| formula | space group | system | functional | remark | result |
|---|---|---|---|---|---|
| reaction Si2* → 2 Si* on Si-terminated C54-TiSi2(111) | - | - | RPBE//rev-vdW-DF2 | the saddle has no imaginary mode on a rigid slab; the surface itself rearranges | activation barrier from the adsorbed reactant 0.52 eV |
| YAl3N4 | Cm | In on Al's site, an ordered alloy, on the 2a site with 4 N neighbours at a mean 1.96 Å, with the pure elements as reservoirs | r2SCAN with HSE06 band edges | a lower state may be missing; not checked against measurements | formation energy with Fermi level in mid gap 2.45 eV; most stable charge with Fermi level in mid gap 0.00 e |